When a hydroxyl's O at interstitial H (charge +1) in amorphous oxide with a metal composition of In:Ga:Zn = 4:2:3 is calculated with r²SCAN with a full core hole (remark: such values missed their lab check; a learned potential made the glass; some sites aren't minima in HSE06; some sites include a lasting rearrangement of the glass), the shift in the O K-edge absorption threshold from that of the same atom with no defect, average of the 6 sites with bonds to 2 indium and 1 zinc atoms is 1.81 eV, the per-atom defect-induced shift of the O K-edge onset, averaged over the 4 O sites coordinated by 3 In is 2.09 eV, the mean O K-edge XAS centroid shift over 24 sites, relative to the same atom in the defect-free structure is 0.93 eV, the defect-induced shift of the O K-edge XAS centroid for the same atom (lowest of 24 sites) is 0.45 eV and the shift in the center of gravity of the O K-edge absorption spectrum relative to the same atom in the defect-free structure, highest value among 24 sites is 1.41 eV. When Br atom loss from gaseous MoCl4Br to form MoCl4 is calculated with CCSD(T)//ωB97X-D3(BJ) (remark: not checked against measurements; some of this molecule's thresholds have a large triples correction), the BDE at 0 K is 1.27 eV. When the reaction N-H* + InCp → N-In* + CpH (first ligand exchange) on β-Si3N4(0001) terminated with 6.0 NH2 and 6.0 NH groups per nm² (1.50 nm² cell) is calculated with HSE06-D3(BJ)//r²SCAN+rVV10 (remark: r2SCAN+rVV10 missed its lab check on barriers), the intrinsic activation energy (adsorbed state to transition state) is 1.16 eV, the E(TS) − E(separated reactants) is 0.63 eV, the backward activation energy from the adsorbed product complex is 0.32 eV and the overall E_a (max. rise from any state to a later state, incl. desorption) is 1.33 eV. When V_S with NH added near the interface between amorphous HfO2 and monolayer WS2 (1.5 Å into the monolayer WS2 from interface 1) is calculated with r²SCAN+rVV10 (remark: one site in one model; shallow levels aren't counted; the passivant doesn't stay bonded at the defect; includes a wider rearrangement of the stack), the energetically favoured charge state with the Fermi level at the valence-band maximum of single-layer WS2 is 1 e and the net charge of the most stable defect state when the Fermi level is aligned with the CBM of the WS2 monolayer is 0.00 e.